[AM05] LaSeCl (F-43m): energy at which optical absorption first reaches 10 per micrometre = 3.112 eV, 589 nm reflectivity = 21.53 %, refractive index at a wavelength of 589 nm = 2.731, optical constant k at λ = 589 nm = 0.000, refractive index at a wavelength of 193 nm = 1.806, optical constant k at λ = 193 nm = 1.709